First-principles data

We ran r²SCAN+rVV10 on the band of the C-C stretch of CH2 bonded to C and O (mixed with the rock of CH2 bonded to C and O; one mode per cell) at the reacting site after the step O-HfCl3* + glycol → O-HfCl2(OCH2CH2OH)* + HCl (earlier: HfCl4 binds at O-H and loses Cl as HCl) on α-cristobalite SiO<sub>2</sub>(101) surface with 4.9 single silanol groups per nm² (1.6 nm² surface cell) (remark: the product may have lower forms) and found that its mean length of the stretching bonds is 1.512 Å, its Cartesian force constant between the bond's two atoms (along the bond) is 18.7 eV/Å² and its share of the named motion in the band is 29 %.
When the band of the free N-H stretch of hydrogen-bonded NH2 bonded to Hf and Si (one mode per cell) at the reacting site before the step N-HfCl(NH2)2* + NH3 → N-Hf(NH2)3* + HCl (earlier: HfCl4 binds at N-H and loses Cl as HCl, then NH3 replaces the grafted group's Cl with NH2, releasing HCl (twice)) on β-Si<sub>3</sub>N<sub>4</sub>(0001) with 6.0 NH<sub>2</sub>/nm² and 6.0 NH/nm² (1.5 nm² surface cell) is calculated with rev-vdW-DF2, the mean length of the stretching bonds is 1.029 Å.